1. Co₃Si (Fm3̄m), germanium incorporated on the silicon sublattice, 1 out of 8: DFT (PBEsol) density of states within about 0.4 eV of the Fermi energy 1.277 states/eV per atom, electron spin polarization in an energy window around E_F -65.19 %, net spin magnetic moment per cell 29.5 μB, maximum spin magnetic moment on a single atom 1.442 μB
2. Sc3S4 (Cmmm), P substituting for S (4-fold site), 25% P: HSE06 hybrid DFT density of states within about 0.4 eV of the Fermi energy 0.099 states/eV per atom
3. MnCo₂Sn (Fm3̄m), germanium incorporated on the cobalt sublattice, with 12.5% germanium: MN15-L density of states within about 0.4 eV of the Fermi energy 0.430 states/eV per atom, electron spin polarization in an energy window around E_F -26.46 %, net spin magnetic moment per cell 22.82 μB, maximum spin magnetic moment on a single atom 3.841 μB
4. Ti₆Pb₂O (P3̄m1), indium incorporated on the lead sublattice, 1 out of 6: HSE06 hybrid DFT density of states within about 0.4 eV of the Fermi energy 0.609 states/eV per atom